Crystal & Case & Functional & Shortest bond from adsorbate Cl to surface O [Å] & Shortest hydrogen bond (O-H···Cl, from the surface's H to the acceptor) [Å] & Largest change in Cl-Cl bond length on adsorption [Å] \\
\hline
Cl2 adsorbed on hydroxylated wurtzite ZnO(10-10), with 3.0 terminal OH, 3.0 bridging OH and 3.0 H2O per nm² & coverage 0.75 per nm², intact & r2SCAN+rVV10 & 2.26 & 2.17 & 0.133 \\